First-principles data

Formula & Case & Functional & Remark & net unpaired spin on all sulfur atoms combined [electrons] & net unpaired spin on all silicon atoms combined [electrons] & net unpaired spin on all tellurium atoms combined [electrons] \\
\hline
elemental silicon & sulfur on a lattice site paired with tellurium on a lattice site, charge state +1, total spin 1/2, point group approx. Cs & r2SCAN on HSE06 geometries & probably depends on the cell's size; sensitive to the k-mesh & 0.03 & 0.96 & 0.01 \\